[MACE-MPA-0 (machine-learned potential)] Ge7C (space group P3m1), +3% shear strain between [0001] and [1-100]: strain energy per atom = 1.740 meV atom⁻¹, shearing stress = 0.898 GPa
[PET-OMAD-S+D3(BJ) (machine-learned potential)] Sn₃SSe₅ (space group R3), -0.75% biaxial strain in the (0001) plane: strain energy per atom = 0.769 meV atom⁻¹, average in-plane stress (σ_xx + σ_yy)/2 (tensile > 0) = -0.722 GPa
[GFN1-xTB (tight binding)] ordered MoS₁.₅Te₀.₂₅Se₀.₂₅, two-dimensional (2D) nanosheet, +3% biaxial strain in its plane: strain energy per atom = 16.17 meV atom⁻¹, average in-plane stress σ_2D (+ tensile, − compressive) = 2.622 N/m
[CHGNet 0.3.0 (machine-learned potential)] ordered LiTa₀.₅Nb₀.₅O₃ (space group Pmm2), +3.6% shear strain between [010] and [001]: strain energy per atom = 1.378 meV atom⁻¹, shearing stress = 0.988 GPa
[DFT-PBE] Nb₃WO₈ (niobium tungsten oxide) (space group C2/m), +1.5% uniaxial strain along [010], other dimensions held: strain energy per atom = 3.319 meV atom⁻¹, uniaxial stress σ (positive in tension) = 5.200 GPa
[MACE-MPA-0+D3(BJ) (machine-learned potential)] ScAlN2 (space group C2/m), -1.6% biaxial strain in the (010) plane: strain energy per atom = 8.193 meV atom⁻¹, average in-plane stress (σ_xx + σ_yy)/2 (tensile > 0) = -8.504 GPa
[SevenNet-0 (machine-learned potential)] Li₄CaCdGe₂ (lithium calcium cadmium germanide) (space group R3̄m), -2% biaxial strain in the (0001) plane: strain energy per atom = 3.178 meV atom⁻¹, average in-plane stress (σ_xx + σ_yy)/2 (tensile > 0) = -1.391 GPa
[rigid-ion Morse (force field)] BaSnO₃ (barium tin oxide) (space group Imma), +1.6% uniaxial strain along [001], other dimensions held (remark: doubtful): strain energy per atom = 3.034 meV atom⁻¹, uniaxial stress σ (positive in tension) = 4.251 GPa
[GFN1-xTB (tight binding)] InGa₄AlP₆ (indium gallium aluminum phosphide) (space group R3), +2% biaxial strain in the (0001) plane, other dimensions held: strain energy per atom = 9.420 meV atom⁻¹, average in-plane stress (σ_xx + σ_yy)/2 (tensile > 0) = 3.152 GPa
[MACE-MPA-0 (machine-learned potential)] LaScTa₂O₈ (lanthanum scandium tantalum oxide) (space group Cm), +2% uniaxial strain along [100], other dimensions held: strain energy per atom = 2.035 meV atom⁻¹, uniaxial stress σ (positive in tension) = 2.336 GPa
[SevenNet-0 (machine-learned potential)] ordered Sn₀.₂₅Ge₀.₇₅O₂ (space group C2/m), +1% biaxial strain in the (001) plane: strain energy per atom = 2.041 meV atom⁻¹, average in-plane stress (σ_xx + σ_yy)/2 (tensile > 0) = 3.139 GPa
[GFN1-xTB (tight binding)] ordered InP₀.₂₅As₀.₇₅ (space group Pmm2), +2.4% biaxial strain in the (001) plane: strain energy per atom = 4.694 meV atom⁻¹, average in-plane stress (σ_xx + σ_yy)/2 (tensile > 0) = 1.139 GPa
[PET-OMat-S (machine-learned potential)] Ta₂VC₃ (tantalum vanadium carbide) (space group I4/mmm), +0.75% biaxial strain in the (001) plane: strain energy per atom = 2.544 meV atom⁻¹, average in-plane stress (σ_xx + σ_yy)/2 (tensile > 0) = 5.013 GPa
[EAM (force field)] ordered W₀.₂Mo₀.₈ (space group I4/m), +1.5% biaxial strain in the (100) plane, other dimensions held: strain energy per atom = 14.20 meV atom⁻¹, average in-plane stress (σ_xx + σ_yy)/2 (tensile > 0) = 9.300 GPa
[PET-OMat-S (machine-learned potential)] ZrTi4N5 (space group R-3m), +1.6% biaxial strain in the (10-10) plane, other dimensions held: strain energy per atom = 9.629 meV atom⁻¹, average in-plane stress (σ_xx + σ_yy)/2 (tensile > 0) = 9.207 GPa
[MACE-MPA-0 (machine-learned potential)] ordered Mg₀.₅Cd₀.₂₅Zn₀.₂₅O (space group P4/mmm), +2% biaxial strain in the (110) plane, other dimensions held: strain energy per atom = 8.903 meV atom⁻¹, average in-plane stress (σ_xx + σ_yy)/2 (tensile > 0) = 6.187 GPa